Calculations on Al2 Cr1 Mo1 Nb2 V2 [Pm, #6] ((1,1) superlattice) with r²SCAN (remark: doubtful) yield a mean distance from Mo to its 14 nearest neighbours of 2.880 Å and a mean distance from Cr to its 14 nearest neighbours of 2.884 Å.